First-principles data

r2SCAN+U run on V3TcO6 (R3) finished: net magnetic moment μ = 0.00 μB/atom
HSE06 run on LiPb3SiS4Br3 (P6_3) finished: cell volume per atom = 26.6 Å^3/atom
r2SCAN, against HSE06's band edges run on KYMgSeS2 (R3m), P substituting for S finished: donor ionization energy ΔE_D from the conduction band edge = 2.86 eV, E_A − E_V = 1.19 eV, deepest defect level measured from the nearest band edge = 1.19 eV
r2SCAN+rVV10 run on OsIr2(113) surface (P4/mmm) finished: surface energy = 3.10 J m-2
r2SCAN run on Zr3Pt3Sb4 (I-43d), H interstitial finished: E_bind (single H interstitial) = -1.31 eV, relaxation volume Ω_rel of an interstitial hydrogen atom = 4.2 Å3, net spin moment change of the simulation cell after inserting one hydrogen atom = 0.00 μB
r2SCAN run on Ti4Ag2SiC2 (P63/mmc), (0001) surface finished: vacuum work function = 3.58 eV
r2SCAN run on B9C3N8 (R-3m) finished: volumetric mass density = 2.15 g cm⁻³, E_compound − E_competing phases = 52 meV/atom, cohesive energy = 6.90 eV atom⁻¹
r2SCAN run on K2Pd6B3 (P-3) finished: formation energy = -0.03 eV atom⁻¹
HSE06 run on silver tetrathiotungstate (I-42m) finished: theoretical minimum direct band gap = 2.53 eV, theoretical SOC-corrected band gap = 2.16 eV, volumetric mass density = 4.37 g cm⁻³, E_compound − E_competing phases = 87 meV/atom
r2SCAN run on Hf9N4S8(01-12) surface (P-3m1) finished: surface energy = 0.92 J m-2
r2SCAN run on Re6C3N (P-6m2), no spin finished: cell volume per atom = 11.2 Å^3/atom
HSE06 run on La6PtI10 (P-1) finished: theoretical minimum direct band gap = 0.52 eV
r2SCAN run on NaSi13C12H9 (P1) finished: bulk modulus B = 54 GPa
r2SCAN run on FeCo2BeSi2 (Cmmm) finished: cell volume per atom = 9.8 Å^3/atom
r2SCAN run on NaFe2Ni (Cmcm) finished: maximum magnetic moment on an individual atom = 2.91 μB, J_s = 0.00 T, modulus of the electron spin polarization P(E_F) = 0.00 %, lowest energy among non-FM spin configurations, referenced to FM = -7 meV per magnetic atom
HSE06 run on SrCaMgSi2O7 (Cmm2) finished: theoretical minimum direct band gap = 6.59 eV